Calculated properties

| formula | case | theory | remark | log10(k_rev/s⁻¹) at 300 °C, per site at unit coverages |
|---|---|---|---|---|
| the reaction O2* → 2 O* on Ir(211) precovered with 1.6 acac per nm² | 1.82 nm² cell, acac: acetylacetonate | harmonic transition-state theory on r2SCAN+rVV10//rev-vdW-DF2 | the same calculation in rev-vdW-DF2 missed its lab check on clean surfaces' barriers; the layer has a lower arrangement that the search missed; the search may have missed a lower arrangement of the layer; no saddle was found on the path; may be too fast, as any rise to the separated fragments isn't counted | -11.5 |
| the reaction SiH2I2* → SiHI2* + H* on Ni/Si-terminated NiSi(111) precovered with 2.6 PF3 per nm² | 1.16 nm² cell | harmonic transition-state theory on r2SCAN+rVV10//rev-vdW-DF2 | the same calculation in rev-vdW-DF2 missed its lab check on clean surfaces' barriers; an adsorbed state may be short-lived; the barrier may be too high, as the path starts above the reactants' lowest state; the layer rearranges into a higher form than its reference, and a lower one may exist | -7.7 |
| the reaction CN* → C* + N* on Ru/Si-terminated CsCl-type RuSi(110) precovered with 14.4 Si per nm² | 0.97 nm² cell | harmonic transition-state theory on optB88-vdW//rev-vdW-DF2 | the same calculation in rev-vdW-DF2 missed its lab check on clean surfaces' barriers; the surface itself rearranges; only an estimate, as no saddle converged | -13.0 |
| SiCl2I* decomposition to SiClI* + Cl* on the Si termination of C49-TiSi2(021) in the a < c < b cell setting | - | harmonic transition-state theory on optB88-vdW//rev-vdW-DF2 | the same calculation in rev-vdW-DF2 missed its lab check on barriers; the surface itself rearranges; further bonds break past the saddle | 7.4 |
| bond-breaking step HCOOH* → HCOO* + hydrogen adatom on ruthenium (10-15) with a preadsorbed CO density of 8.9 nm⁻² | slab area 1.35 × 10⁻¹⁴ cm² per cell | harmonic transition-state theory on optB88-vdW//rev-vdW-DF2 | the same calculation in rev-vdW-DF2 missed its lab check on clean surfaces' barriers; the search may have missed a lower arrangement of the layer | 4.4 |
| Langmuir–Hinshelwood step Si3H8* + F* → SiH3SiH2SiH2* + HF* on Si-terminated ZrSi2(021) (axes c < a < b) | - | harmonic transition-state theory on RPBE//rev-vdW-DF2 | the path may rise further; a lower path, on which other bonds change too, may exist; only an estimate, as no saddle converged | 6.2 |
| AlH(CH3)2(ad) → Al(CH3)2(ad) + H(ad) on NiAl(110) (Al/Ni-terminated) with dmap precoverage 2.4 nm⁻² | 1.64 nm² cell, dmap: 1-dimethylamino-2-propoxide | harmonic transition-state theory on rev-vdW-DF2 | this method missed its lab check on clean surfaces' barriers; the layer rearranges into a higher form than its reference, and a lower one may exist; the layer rearranges into a lower form than its reference; the layer has a lower arrangement that the search missed; only an estimate, as no saddle converged | 12.1 |
| the reaction Si3H8* → SiH3SiHSiH3* + H* on Co/Si-terminated CoSi(100) precovered with 3.2 Me-amd per nm² | 1.56 nm² cell, Me-amd: N,N'-dimethylacetamidinate | harmonic transition-state theory on r2SCAN+rVV10//rev-vdW-DF2 | the same calculation in rev-vdW-DF2 missed its lab check on clean surfaces' barriers; the layer rearranges into a lower form than its reference; the layer has a lower arrangement that the search missed; the barrier may be far too high, as the path may not begin at the reactant's lowest pose; the slab's lower magnetic state isn't used | 8.4 |